At the DFT-LDA level, NiIn3 [P63/mmc] shows a ΔHf of 0.10 eV per atom.